zinc-blende GaAs, silver dopant on a gallium site (Ag(Ga)), net spin 2 μB at charge 0 and 1 μB at charge -1 by r2SCAN (remark: such values missed their lab check) -> emission linewidth at 0 K for hole capture by the -1 charge state 0.08 eV
Al/Sc-terminated Al3Sc(111) precovered with 8.6 CH3 per nm², with a further CH3 adsorbed, 1.16 nm² cell by RPBE//rev-vdW-DF2 (remark: the same calculation in rev-vdW-DF2 missed its lab check on clean surfaces) -> adsorption energy E_ads (negative = bound) -0.60 eV, coverage-induced change in adsorption energy from the clean surface (positive if weaker) 1.05 eV
thermal atomic layer deposition of W on W(110) using W(C6H6)2, O2 and CH3OH, pulsed in that order, doses: 10 Pa for 2 s then 100 Pa for 10 s then 100 Pa for 10 s, with 5 s purges by a mean-field microkinetic model on r2SCAN+rVV10//rev-vdW-DF2 (worse than guessing on published processes) (remark: this model missed its lab check; the model has no sink for the precursor's carbon, so any that stays limits growth; saturation is unsure, as dense layers rebuild the surface; no growth of W; that may be false, as this functional puts deposition too far uphill; a gap in growth may be false, as a full layer can jam in the model) -> net W GPC at 300 °C 0.00 atoms/nm², net W GPC at 400 °C 0.00 atoms/nm²
gas-phase proton-transfer reaction MoCl4 + H2O2 → Mo(OOH)Cl3 + HCl by ωB97M-V//ωB97X-D3(BJ) (remark: this method missed its lab check on activation energies) -> transition-state enthalpy relative to the separated reactants at 298 K for the triplet pathway 0.9 kJ/mol
zinc-blende GaSb [F-43m, no. 216], gallium monovacancy (V(Ga)), in its lowest form at each charge by DD-r2SCAN (remark: not checked against measurements) -> relaxation volume in charge state -3 with the Fermi level at the valence band maximum -19.6 Å3, V_rel (q = -3, EF = CBM) -89.3 Å3, dΔE_f/dε for (001) in-plane biaxial strain (positive in tension), q = -3, εF = 0 at the VBM 77 meV/%, formation energy strain slope, uniaxial tension ∥ [110], q = -3, EF − E_VBM = 0 38 meV/%
amorphous In-Ga-Zn oxide (In:Ga:Zn = 1:4:1), 12 O atoms (those within 4 Å of the defect) at interstitial H (charge -1; as H on metal; nearest metals Ga at 1.8 Å, In at 1.9 Å, Ga at 2.2 Å, Ga at 3.2 Å and Ga at 3.3 Å) by r2SCAN (remark: not checked against measurements; a learned potential made the glass; usually not the lowest form at this charge; includes a lasting rearrangement of the glass; without the cell's charged background, about 0.2 eV higher per unit of positive charge) -> average initial-state O 1s BE shift vs. the same atoms in the defect-free cell -0.08 eV
4H-SiC, molybdenum dopant on a carbon site (Mo(C)), 4H polytype, hexagonal (h) C site, charge +2, Mo relaxed off the site, like an interstitial beside a vacancy by HSE06 (partly with r2SCAN force constants) + T-matrix (remark: not checked against measurements; the defect's scattering is probably a little low; a charged defect's resonance can depend on the cell's size; from a small supercell, whose images affect the defect strongly) -> f_res,min from the phonon scattering phase shifts, sharp or broad resonance 3.3 THz
SiH3CH3(ads) → CH3(ads) + SiH3(ads) on the Si-terminated (10-12) surface of NbSi2 at a N(CH3)2 precoverage of 3.9 nm⁻², 1.53 nm² cell by optB88-vdW//rev-vdW-DF2 (remark: not checked against measurements; an adsorbed state may be short-lived) -> ΔEr (each adsorbed species calculated separately) 0.04 eV
a-SiOₓ (x = 1.75, Si40O70 model), reaction Si-O + HCl → Si-Cl + H-O of one molecule with one Si-O bond, at one 1.65 Å bond picked for a low transition state, with the attacked Si bonded to 3 O and 1 Si, and the leaving O to 2 Si at an angle of 135° to the bond by r2SCAN+rVV10 (remark: this method missed its lab check on reaction energies; the glass is a bond-switching model) -> reaction energy relative to the gas-phase molecule and the pristine glass (negative = exothermic) -0.24 eV
Mg-for-Ni substitution at the Σ9 (221)[1-10] STGB of CsCl-type NiAl, substituting for Ni 2.8 Å from the boundary plane, one solute atom per 0.74 nm² by r2SCAN (remark: not checked against measurements) -> E_seg relative to a substitutional site in bulk NiAl (negative if bound) -0.33 eV
amorphous In-Ga-Zn-O (In:Ga:Zn = 1:3:6), Ga atom (bonded to 4 O; 3.75 Å from the defect) at an O vacancy (charge 0; the missing O was bonded to 1 Ga and 3 Zn; nearest metals Ga at 1.4 Å, Zn at 1.7 Å, Zn at 1.8 Å, Zn at 2.5 Å and Zn at 3.5 Å) by r2SCAN (remark: such values missed their lab check; a learned potential made the glass; the sign means little, as η is near 1) -> ⁷¹Ga quadrupole coupling constant (C_Q) 15.7 MHz, asymmetry parameter of the nuclear quadrupole interaction 0.95
Al(CH3)3* dissociation to Al(CH3)2* and CH3* on Al–Rh-terminated RhAl(110) with an adlayer of 15.8 Al atoms nm⁻², 1.01 nm² cell by harmonic transition-state theory on rev-vdW-DF2 (remark: this method missed its lab check on clean surfaces' barriers; the surface itself rearranges) -> 200 °C forward rate constant, log10(k/s⁻¹) 12.0, 300 °C forward rate constant, log10(k/s⁻¹) 12.1, 400 °C forward rate constant, log10(k/s⁻¹) 12.3, 300 °C reverse rate constant per site at unit coverages, log10(k/s⁻¹) 9.9, reactive sticking coefficient at 300 °C (log10) 0.0
regular Si–Si linkage near the (001) Si/SiO2 interface (model #2), 1.9 Å into the Si from interface 1, total charge 0, reaction: Si-Si + NH3 → Si-NH2 + H-Si by r2SCAN (remark: one path at one site in one model; an end point may not be fully relaxed; not checked against measurements) -> ΔEFS vs. neutral site + NH3(g) 0.00 eV
OH-terminated amorphous SiO2 (4.1 OH nm⁻²), reaction O-SiH2Me* + H2O → O-SiHMe(OH)* + H2 (co-reactant's ligand exchange; following O-H* + SiH3Me → O-SiH2Me* + H2; the grafted Si is bonded to one O of the surface), 1.45 nm² cell by transition-state theory on r2SCAN+rVV10 (remark: this method missed its lab check on barriers; one patch of a glass that a learned potential made) -> log_10 k(300 °C) for barrier crossing by the adsorbed reactant (k in s⁻¹) 1.3, log_10 k(400 °C) for barrier crossing by the adsorbed reactant (k in s⁻¹) 2.6
adsorbate-free Rh(111), Ti atom (in I3Ti; bonded to 3 I, and to 4 Rh of the surface) of reacted TiI4 (split into I3Ti (on Rh) and I (on Rh)), coverage 1.01 per nm² by r2SCAN on r2SCAN+rVV10 geometries (remark: other products may be lower) -> ground-state q_Bader(Ti) 1.41 e, Bader charge on core-ionised Ti, counting the hole's positive charge 1.07 e, adsorbate Bader electron gain in the core-hole state (overstates charge transfer) 1.22
rearranged form of amorphous Al2O3 with F, one impact of a neutral 25 eV H atom, incident along the normal, aimed at a point 0.1 Å from the highest Al atom, on a line that passes 0.84 Å from F 1.3 Å above the top and 0.10 Å from Al at the top, slab at 0 K, depths below the host's highest atom, negative above it by r2SCAN molecular dynamics (remark: one trajectory, not a mean; a learned potential made the glass) -> net potential-energy increase ΔEp after 56 fs 1.81 eV
Si3H8 adsorbed on Si-terminated tetragonal WSi2(112) precovered with 4.0 N(CH3)2 per nm², 1.24 nm² cell by RPBE//rev-vdW-DF2 (remark: the same calculation in rev-vdW-DF2 missed its lab check on clean surfaces) -> adsorption energy E_ads (negative = bound) 0.26 eV, coverage-induced change in adsorption energy from the clean surface (positive if weaker) -0.02 eV
amorphous HfOF2, reaction HfI* + 3 F* → Hf vacancy + HfF3I(g) at a top Hf atom (originally bonded to 6 F), 1.39 nm² cell by RPBE//r2SCAN+rVV10 (remark: not checked against measurements; one site of one small amorphous model) -> desorption energy of the etching product 0.62 eV
a C dangling bond (backed by three Si, a C adatom over a second-layer C) with P in place of the C near the interface of SiO2 on the polar faces of 4H-SiC, 0.4 Å into the amorphous SiO2 from interface 1, the Si face, (0001), of 4H-SiC against SiO2 by HSE06 (remark: one site in one model; one charge is only metastable; this method missed its lab check) -> 0/-1 CTL referenced to the 4H-SiC VBM 3.62 eV, -1/-2 CTL referenced to the 4H-SiC VBM 3.74 eV
substitutional W on Al sites at the NiAl(110)/O-terminated α-quartz SiO2(0001) coincidence interface, one solute atom per 1.74 nm², matched at 15:8 surface cells, rotated by 30°, SiO2 strained by 2.9% and 0.8% by PBEsol (remark: not checked against measurements; an idealized interface, with no sites tried inside the SiO2; the partner has distorted) -> solute segregation energy to the energetically preferred site from a substitutional site in bulk NiAl (negative if bound) -0.62 eV
Si(111):H (1 H per topmost Si), ordered monolayer of the alkene C9H10 (Si-H* + R-CH=CH2 → Si-CH2CH2R*, R = benzyl) by rev-vdW-DF2 (remark: this kind of calculation missed its lab check) -> energetically most favorable coverage on a per-molecule basis (out of 3.13, 3.91 and 5.21) 3.91 molecules/nm²
amorphous In-Ga-O with In:Ga = 2:1, In atom (with a share of the trapped electrons; neighbours O at 2.16, 2.19, 2.26, 2.29 and 2.35 Å; nearest metal In at 2.75 Å; 2.08 Å from the defect) at an O vacancy (charge 0; the missing O was bonded to 4 In; nearest metals In at 1.8 Å, In at 2.1 Å, In at 2.3 Å, In at 2.7 Å and Ga at 3.7 Å) by HSE06 ΔSCF on r2SCAN geometries (remark: not checked against measurements; a learned potential made the glass) -> In 3d core-level shift (CLS) from the mean In binding energy in the pristine film -0.43 eV
bare ZnO(10-10) in the wurtzite structure, ordered monolayer of the thiol C6H6S (R-SH → RS* + H*, R = phenyl, H* on a surface anion), 2.98 molecules per nm², 1 per cell by rev-vdW-DF2 (remark: not checked against measurements) -> energy of reaction per attached molecule starting from the unfunctionalised substrate and the gas (negative if downhill) -2.27 eV, areal reaction energy ΔE/A (uncoated surface and gas as reference, ΔE < 0 favorable) -6.8 eV/nm²
amorphous In-Zn oxide (In:Zn = 1:2), O atom (neighbours In at 2.05 Å (which has 5 O), Zn at 2.07 Å (5 O), In at 2.07 Å (6 O), Zn at 2.31 Å (4 O); 2.65 Å from the defect) at interstitial H (charge -1; as H on metal; nearest metals Zn at 1.7 Å, Zn at 1.8 Å, In at 2.9 Å, Zn at 3.0 Å and Zn at 3.2 Å) by r2SCAN (remark: not checked against measurements; a learned potential made the glass; usually not the lowest form at this charge; without the cell's charged background, about 0.2 eV higher per unit of positive charge; with the core hole its sign may differ) -> ΔEB(O 1s, initial state) with respect to the pristine-film O average -0.09 eV, initial-state O 1s core-level binding energy shift relative to the same atom in the defect-free structure -0.54 eV
hafnon (HfSiO4), complex formed by a nitrogen dopant on an oxygen site and a boron dopant on a silicon site (N(O)–B(Si)), charge -1, spin 1/2, about Cs symmetry, nucleus: O with 1 Si at 1.62 Å and 2 Hf at 2.11 to 2.25 Å, 2.88 Å from the atom with the most spin, mean of 2 alike by r2SCAN on HSE06 geometries (remark: in a test radical the isotropic part was over 25% off the all-electron value) -> ¹⁷O Fermi contact term -7.15 MHz, ¹⁷O anisotropic hfi parameter (A∥ − a)/2 -3.07 MHz
a-InGaZnO4 (6.9 OH/nm²), band of the bend of OH bonded to In and Zr (the higher in wavenumber of 2 such; one mode per cell) at the reacting site before the step O-ZrCl3* + H2O → O-ZrCl2(OH)* + HCl (earlier: ZrCl4 binds at O-H and loses Cl as HCl), 1.2 nm² cell by rev-vdW-DF2 (remark: not checked against measurements; one small patch, and a learned potential made the glass; other bonds also changed, which the equation doesn't show) -> infrared band strength per cell for out-of-plane polarisation 13 km/mol
bare Ta(110) substrate, ordered monolayer of the phosphonic acid C11H25O4P (R-PO(OH)2 → RPO3H* + ½ H2, R = 11-hydroxyundecyl), 4.35 molecules per nm², 1 per cell by optB88-vdW on rev-vdW-DF2 geometries (remark: not checked against measurements; noisy by about 0.05 eV) -> work function of the bare surface 4.99 eV
tetragonal Al3Ru2 [I4/mmm, no. 139], osmium diffusion via vacancies, on Ru's site, paired with a vacancy of Ru, rich limits set by the pure elements or spontaneous vacancies, ignoring other compounds by optB86b-vdW on r2SCAN geometries (remark: the same calculation in r2SCAN missed its lab check; an upper bound; diffusion in real samples may be far faster) -> activation energy for diffusion including vacancy formation in the ruthenium-rich limit 5.32 eV, activation energy for diffusion including vacancy formation in the aluminum-rich limit 3.65 eV
amorphous In-Ga-Zn oxide (In:Ga:Zn = 1:1:4), O atom (bonded to 1 In, 1 Ga and 2 Zn; 3.27 Å from the defect) at an O vacancy with one H 3.4 Å away (charge -1; as H on metal; the missing O was bonded to 1 Ga and 2 Zn; the metals nearest to the vacant site are Zn at 1.6 Å, Zn at 1.7 Å, Zn at 2.1 Å, Zn at 2.2 Å and Zn at 3.3 Å) by r2SCAN (remark: such values missed their lab check; a learned potential made the glass; it may ionize in a larger cell; metals trap two of the electrons, and in HSE06 such forms are almost never as stable as charge +1; includes a lasting rearrangement of the glass; the sign means little, as η is near 1) -> oxygen-17 quadrupolar coupling C_Q -3.25 MHz, asymmetry parameter of the nuclear quadrupole interaction 0.93
β-Ga2O3, complex formed by a gallium monovacancy and a calcium dopant on a gallium site (V(Ga)–Ca(Ga)), on the Ga site with 4 O neighbours at a mean 1.84 Å and the Ga site with 6 O neighbours at a mean 2.00 Å, net spin 1 μB at charge -1 and 0 μB at charge -2 by HSE06 (remark: one charge is never the lowest (negative U); such values missed their lab check) -> Franck–Condon relaxation energy in charge state -1 after a vertical transition from charge state -2 1.59 eV, SHR in charge state -1, from the geometry of charge state -2 47, energy of the effective phonon mode at charge -1, 1D configuration coordinate for the -1/-2 transition 30 meV, Franck–Condon relaxation energy in charge state -2 after a vertical transition from charge state -1 1.69 eV, SHR in charge state -2, from the geometry of charge state -1 52, energy of the effective phonon mode at charge -2, 1D configuration coordinate for the -1/-2 transition 29 meV
hexagonal La2O3, complex formed by a germanium dopant on a lanthanum site and a germanium dopant on a lanthanum site (Ge(La)–Ge(La)), charge +1, spin 1/2, about C1 symmetry, nucleus: O with 1 Ge at 1.80 Å and 3 La at 2.52 to 2.72 Å, 1.8 Å from the atom with the most spin, mean of 2 alike by r2SCAN on HSE06 geometries (remark: this charge is never the stable one) -> ¹⁷O quadrupole coupling constant -5.00 MHz, Voronoi spin population of the atom 0.097 electrons
monoclinic HfO2 [P21/c, no. 14], complex formed by an oxygen monovacancy and a lutetium dopant on a hafnium site (V(O)–Lu(Hf)), charge -1, on the O site with 4 Hf at 2.14 to 2.25 Å by r2SCAN (remark: the vacancy's electrons may be shared out unevenly) -> Bader charge of one O atom 3.6 Å from the defect center -1.37 e